Computed values

the TiVO4 (001) surface [Pmma] (9.4-Å-thick slab) was studied in DFT-PBEsol, where its magnetization M equals 0.16 Bohr magnetons per atom.
Within r2SCAN+D3(BJ), Ba substituting for K in CsKO2 [C2/c] (1 in 8) is found to have a substitution energy E_sub of -0.20 eV.